Calculated properties

TASK predicts that interstitial N near the interface of amorphous Al2O3 on amorphous InGa3Zn2O8 (0.7 Å into the amorphous InGa3Zn2O8 from interface 2, bonded to 1 In + 2 O at charge +3, bonded to 1 Ga + 1 O + 2 Zn at charge -1) (remark: one site in one model; includes a wider rearrangement of the stack; not converged with the cell's size; the same calculation in HSE06 missed its lab check) has an effective correlation energy U_eff at charge state +2 of 0.50 eV.
r²SCAN gives nitrogen vacancy near the SiO2/GaN(1-100) interface (1.8 Å into the GaN from interface 2, at a site bonded to 4 Ga) (remark: one site in one model; the defect moves or rebonds away from this site; its rebonding leaves an atom further out short of a bond; not converged with the cell's size; a charge may be bound only by the small cell; the same calculation in HSE06 missed its lab check) an effective correlation energy U_eff at charge state +2 of -1.22 eV.
TASK predicts that nitrogen vacancy near the HfO2/GaN(0001) interface (1.5 Å into the GaN from interface 1, the Ga face, (0001), of GaN against HfO2, at a site bonded to 4 Ga) (remark: one site in one model; the defect moves or rebonds away from this site; includes a wider rearrangement of the stack; the same calculation in HSE06 missed its lab check) has an effective correlation energy U_eff at charge state +1 of 3.42 eV and an effective correlation energy U_eff at charge state 0 of -2.34 eV.
HISS predicts that an interstitial O atom close to the interface between SiO2 and 4H-SiC(1-100) (1.8 Å into the 4H-SiC from interface 2, bonded to 1 C + 1 Si at charge +2, bonded to 3 Si at charge -2) (remark: one site in one model; includes a wider rearrangement of the stack; the defect moves or rebonds away from this site; the same calculation in HSE06 missed its lab check) has an effective correlation energy U_eff at charge state +1 of 0.36 eV, an effective correlation energy U_eff at charge state 0 of 5.58 eV and an effective correlation energy U_eff at charge state -1 of -3.00 eV.